{"compound": "LuLa3O6", "space_group": "R3, rhombohedral", "method": "r2SCAN meta-GGA", "magnetization M [Bohr magnetons per atom]": 0.00}